Crystal; Space group; Functional; Re(ε) at 633 nm; Imaginary permittivity ε″ at 633 nm
Ba2ScTiS6; R-3m; r²SCAN; 4.9; 7.3
Mg6GaSn; Amm2; r²SCAN; -33; 22
Mg2PtCu; P4/mmm; r²SCAN; -14; 15
Ta5RhIr4; P4/mmm; r²SCAN; 12; 15